First-principles data

Within r²SCAN, O6RuSr2Zr [I4/m, tetragonal] (remark: doubtful: it includes the strain energy of another functional's geometry) is found to have an energy of mixing from SrRuO3 and SrZrO3 in the I4/mcm structure of -8.112 meV/atom.